Q: What does r2SCAN give for the Rh5FeMg4 (101) surface (space group P4/mmm, #123) (6.0 Å thick)?
A: The work function is 3.73 eV.